Calculated properties

According to BLYP, SiO2 (P6222) has an energy relative to the C2221 phase of 15.83 meV/atom.